Ir3Al in P-3m1, No. 164
functional: PBE
cell volume per atom: 14.3 Å³/atom